First-principles data

Calculations on SnP₂ [Pa-3, #205] with PET-OMAD-S (machine-learned potential) yield a Poisson's ratio (Hill average) of 0.263, a longitudinal speed of sound in a polycrystal of 5.239 km/s, a transverse speed of sound in a polycrystal of 2.973 km/s and an elastic Debye temperature of 357.7 K.
Calculations on TiCuAl₆ [Fm-3m, #225] with HSE03 yield a Poisson's ratio (Hill average) of 0.256, a longitudinal speed of sound in a polycrystal of 7.119 km/s, a transverse speed of sound in a polycrystal of 4.077 km/s and an elastic Debye temperature of 542.8 K.
With PBEsol, we obtain for NaLi₂TaSSe₃ [Cm, #8] (remark: doubtful: two programs disagree under PBEsol) a Poisson's ratio (Hill average) of 0.303, a transverse speed of sound in a polycrystal of 1.187 km/s and an elastic Debye temperature of 122.6 K.
Calculations on ZrNbAl₄ [F-43m, #216] with HSE06 yield a Poisson's ratio (Hill average) of 0.206, a longitudinal speed of sound in a polycrystal of 7.407 km/s, a transverse speed of sound in a polycrystal of 4.506 km/s and an elastic Debye temperature of 581.5 K.
Calculations on C15 ZrCr₂ [Fd-3m, #227] with r2SCAN yield a Poisson's ratio (Hill average) of 0.377, a longitudinal speed of sound in a polycrystal of 5.989 km/s, a transverse speed of sound in a polycrystal of 2.658 km/s and an elastic Debye temperature of 363.1 K.
Calculations on Sr₃InO [Pm-3m, #221] with AM05 yield a Poisson's ratio (Hill average) of 0.322.
Calculations on Mg₆HfO₈ [Fm-3m, #225] with PBEsol yield a Poisson's ratio (Hill average) of 0.211, a longitudinal speed of sound in a polycrystal of 7.320 km/s, a transverse speed of sound in a polycrystal of 4.428 km/s and an elastic Debye temperature of 665.6 K.
With r2SCAN, we obtain for HfRuIrGa [F-43m, #216] a Poisson's ratio (Hill average) of 0.286, a longitudinal speed of sound in a polycrystal of 5.144 km/s, a transverse speed of sound in a polycrystal of 2.815 km/s and an elastic Debye temperature of 376.9 K.
Calculations on Na3VO4 [P-43m] with vdW-DF yield a Poisson's ratio (Hill average) of 0.320, a longitudinal speed of sound in a polycrystal of 5.402 km/s, a transverse speed of sound in a polycrystal of 2.782 km/s and an elastic Debye temperature of 370.5 K.
With LDA, we obtain for MgHfF₆ [Fm-3m, #225] a Poisson's ratio (Hill average) of 0.309, a longitudinal speed of sound in a polycrystal of 5.805 km/s, a transverse speed of sound in a polycrystal of 3.050 km/s and an elastic Debye temperature of 411.2 K.
Calculations on MgHf₃N [Pm-3m, #221] with PBEsol yield a Poisson's ratio (Hill average) of 0.282, a longitudinal speed of sound in a polycrystal of 4.765 km/s, a transverse speed of sound in a polycrystal of 2.625 km/s and an elastic Debye temperature of 337.1 K.
With PBEsol, we obtain for SrPdP [P63/mmc] a Poisson's ratio (Hill average) of 0.316, a longitudinal speed of sound in a polycrystal of 4.715 km/s, a transverse speed of sound in a polycrystal of 2.445 km/s and an elastic Debye temperature of 293.4 K.
Calculations on TaZrMo₄ [F-43m, #216] with HSE06 yield a Poisson's ratio (Hill average) of 0.353, a longitudinal speed of sound in a polycrystal of 5.662 km/s, a transverse speed of sound in a polycrystal of 2.699 km/s and an elastic Debye temperature of 348.9 K.
With LDA, we obtain for Mg2Sc6O [Fm-3m] a Poisson's ratio (Hill average) of 0.238, a longitudinal speed of sound in a polycrystal of 6.439 km/s, a transverse speed of sound in a polycrystal of 3.778 km/s and an elastic Debye temperature of 463.7 K.
Calculations on MnCo₃B₂ [Fmm2, #42] with PBEsol yield a Poisson's ratio (Hill average) of 0.289, a longitudinal speed of sound in a polycrystal of 7.320 km/s, a transverse speed of sound in a polycrystal of 3.991 km/s and an elastic Debye temperature of 647.5 K.
Calculations on Ba₂GaTaO₆ [Fm-3m, #225] with PBEsol yield a Poisson's ratio (Hill average) of 0.274, a longitudinal speed of sound in a polycrystal of 6.035 km/s, a transverse speed of sound in a polycrystal of 3.370 km/s and an elastic Debye temperature of 475.5 K.